{"formula": "Al2 As2 In1 Sb1", "sg": "Cm", "xc": "WC", "hole mass (harmonic mean over directions) [m_e]": 0.107}
{"formula": "WMo3S8 (tungsten molybdenum sulfide)", "sg": "Pmm2", "case": "-0.75% biaxial strain in the (010) plane", "xc": "rev-vdW-DF2", "hole mass (harmonic mean over directions) [m_e]": 0.796, "energy relative to the unstrained cell [meV/atom]": 1.951, "mean in-plane stress, positive in tension [GPa]": -2.151}
{"formula": "B1 In3 N6 Y2", "sg": "Cm", "xc": "r2SCAN", "hole mass (harmonic mean over directions) [m_e]": 1.155}
{"formula": "beta-BiI", "sg": "C2/m", "case": "+1% uniaxial strain along [100]", "xc": "PBE+D3(BJ)", "hole mass (harmonic mean over directions) [m_e]": 0.651, "energy relative to the unstrained cell [meV/atom]": 0.170, "uniaxial stress, positive in tension [GPa]": 0.141}
{"formula": "PbCdSe2 (lead cadmium selenide)", "sg": "P3m1", "xc": "PBE", "hole mass (harmonic mean over directions) [m_e]": 0.650}
{"formula": "Ga2AlPAs2", "sg": "Imm2", "xc": "BLYP+D3", "hole mass (harmonic mean over directions) [m_e]": 0.156}
{"formula": "low quartz (SiO2)", "case": "-0.5% biaxial strain in the (0001) plane", "xc": "LDA", "remark": "doubtful", "hole mass (harmonic mean over directions) [m_e]": 3.175}
{"formula": "Bi2 S1 Te2", "case": "free-standing 2D crystal", "xc": "RPBE+D3", "hole mass (harmonic mean over directions) [m_e]": 0.369}
{"formula": "ZnMnS2 (zinc manganese sulfide)", "sg": "R3m", "case": "on the lattice of CdMnS2", "xc": "LDA", "hole mass (harmonic mean over directions) [m_e]": 0.305, "largest spin moment on one atom [μB]": 4.745}
{"formula": "CsRbBi2F8 (cesium rubidium bismuth fluoride)", "sg": "P2/m", "case": "+1% biaxial strain in the (010) plane", "xc": "PBEsol", "remark": "doubtful", "hole mass (harmonic mean over directions) [m_e]": 2.130}
{"formula": "AlGaO3 (aluminum gallium oxide)", "sg": "Pnma", "xc": "PBEsol", "hole mass (harmonic mean over directions) [m_e]": 1.620}
{"formula": "In2GaSe3 (indium gallium selenide)", "case": "free-standing 2D crystal, +0.5% uniaxial strain along a shortest lattice vector", "xc": "WC", "hole mass (harmonic mean over directions) [m_e]": 2.924}
{"formula": "BiPb2NbO6", "sg": "Amm2", "xc": "PBEsol", "hole mass (harmonic mean over directions) [m_e]": 0.607}
{"formula": "YAl3Ga2N6 (yttrium aluminum gallium nitride)", "sg": "P3m1", "xc": "PBEsol", "hole mass (harmonic mean over directions) [m_e]": 0.549}
{"formula": "CdSnO3 (cadmium tin oxide)", "sg": "R32", "case": "+1.6% biaxial strain in the (11-20) plane", "xc": "PBEsol", "remark": "doubtful", "hole mass (harmonic mean over directions) [m_e]": 1.599}
{"formula": "CaAl2HfO6 (calcium aluminum hafnium oxide)", "sg": "Imm2", "xc": "PBEsol", "hole mass (harmonic mean over directions) [m_e]": 1.138}
{"formula": "Bi1 Cl1 Cu1 Sb1", "sg": "P3m1", "case": "at 1 GPa", "xc": "PBE+D3(BJ)", "remark": "doubtful", "hole mass (harmonic mean over directions) [m_e]": 0.191}
{"formula": "BaSrHf2O6 (barium strontium hafnium oxide)", "sg": "P4/mmm", "case": "+1.6% biaxial strain in the (001) plane", "xc": "PBE", "remark": "doubtful", "hole mass (harmonic mean over directions) [m_e]": 1.293}
{"formula": "Mg3Zn3S5Se", "sg": "P3m1", "xc": "r2SCAN", "hole mass (harmonic mean over directions) [m_e]": 0.483}
{"formula": "F3 P1 Y2", "sg": "Cmmm", "xc": "PBEsol", "remark": "doubtful", "hole mass (harmonic mean over directions) [m_e]": 2.077}
{"formula": "Sc4In3N7 (scandium indium nitride)", "sg": "R-3m", "case": "R-3m order with 14% unlike pairs", "xc": "PBE", "hole mass (harmonic mean over directions) [m_e]": 0.426}
{"formula": "Al1 B2 N2 P1", "sg": "Amm2", "xc": "mBJ", "remark": "doubtful", "hole mass (harmonic mean over directions) [m_e]": 0.728}
{"formula": "TaVMoO8", "sg": "Cm", "case": "-2% uniaxial strain along [001]", "xc": "PBEsol", "hole mass (harmonic mean over directions) [m_e]": 2.288, "energy relative to the unstrained cell [meV/atom]": 2.355, "uniaxial stress, positive in tension [GPa]": -3.018}
{"formula": "Mg4Cd4S5Se3", "sg": "R3m", "case": "on the lattice of Mg4Zn4S5Se3", "xc": "PBEsol", "hole mass (harmonic mean over directions) [m_e]": 0.430}
{"formula": "SrMgCl4 (strontium magnesium chloride)", "sg": "P4/mmm", "xc": "PBEsol", "hole mass (harmonic mean over directions) [m_e]": 0.969}
{"formula": "HfZr3O8 (hafnium zirconium oxide)", "sg": "Pmm2", "case": "+0.8% biaxial strain in the (100) plane", "xc": "r2SCAN", "remark": "doubtful", "hole mass (harmonic mean over directions) [m_e]": 1.285}
{"formula": "SnPbBr4 (tin lead bromide)", "sg": "P2/m", "case": "+3.6% shear strain between [010] and [001]", "xc": "LDA", "hole mass (harmonic mean over directions) [m_e]": 0.888}
{"formula": "anatase HfO2", "xc": "rev-vdW-DF2", "hole mass (harmonic mean over directions) [m_e]": 1.764}
{"formula": "MgSnO2 (magnesium tin oxide)", "sg": "P21/m", "case": "-0.5% uniaxial strain along [010]", "xc": "LAK", "hole mass (harmonic mean over directions) [m_e]": 1.483}
{"formula": "Na2Sn2O3", "sg": "R-3m", "xc": "PBE", "hole mass (harmonic mean over directions) [m_e]": 0.241, "shear modulus (Hill average) [GPa]": 22.32, "Young's modulus (Hill average) [GPa]": 55.58, "elastic constant C11 [GPa]": 83.31, "elastic constant C12 [GPa]": 26.05}
{"formula": "Ge4SnSiN8", "sg": "R3m", "case": "+1% biaxial strain in the (0001) plane, other dimensions held", "xc": "revPBE", "hole mass (harmonic mean over directions) [m_e]": 0.757, "energy relative to the unstrained cell [meV/atom]": 3.483, "mean in-plane stress, positive in tension [GPa]": 5.125}
{"formula": "Mo2SSe3", "sg": "Imm2", "xc": "r2SCAN+D3(BJ)", "hole mass (harmonic mean over directions) [m_e]": 0.862}